Simulation summary

beta-Fe₂PO₅, +0.5% uniaxial strain along [110] by PET-OMat-S (machine-learned potential) -> strain energy per atom 0.165 meV per atom, uniaxial stress (+ tensile, − compressive) 0.892 GPa
Zn₂CdS₂Se in P3m1, -1.2% biaxial strain in the (0001) plane by Stillinger-Weber (force field) -> strain energy per atom 2.870 meV per atom, mean in-plane stress σ_∥ (positive = tensile) -1.714 GPa
PbCr₂GeI₂, two-dimensional (2D) nanosheet, +1% biaxial strain in its plane by PET-OMat-S (machine-learned potential) -> strain energy per atom 1.136 meV per atom, mean in-plane 2D stress (positive = tensile) 0.699 N/m
AuPd in R-3m, +1.6% biaxial strain in the (0001) plane by PET-MAD-S 1.6 (machine-learned potential) -> strain energy per atom 4.344 meV per atom, mean in-plane stress σ_∥ (positive = tensile) 2.596 GPa
wurtzite GaAs, -0.75% uniaxial strain along [0001] by PBE -> strain energy per atom 0.523 meV per atom, uniaxial stress (+ tensile, − compressive) -0.943 GPa
beta-quartz SiO₂, -4.5% uniaxial strain along [1-100], other dimensions held by PBEsol -> strain energy per atom 17.58 meV per atom, uniaxial stress (+ tensile, − compressive) -8.497 GPa
MoW₂Si₆ in C222, -1.6% biaxial strain in the (100) plane by PBEsol -> strain energy per atom 12.01 meV per atom, mean in-plane stress σ_∥ (positive = tensile) -9.220 GPa
ordered Si₀.₅Ge₀.₅ in P-6m2, +1% uniaxial strain along [11-20] by Tersoff (force field) -> strain energy per atom 0.964 meV per atom, uniaxial stress (+ tensile, − compressive) 1.455 GPa